Simulation summary

α-cristobalite SiO2(101) with a single-silanol density of 4.9 nm⁻², band of the O-H stretch of weakly hydrogen-bonded OH bonded to Si (the higher in wavenumber of 2 such; 3 modes per cell) at the reacting site before the step O-H* + HfBr4 → O-HfBr3* + HBr, computational cell 1.6 nm² in area | DFT-PBEsol (remark: not checked against measurements) | integrated IR absorption intensity per cell, polarised along the surface normal 4.5 km/mol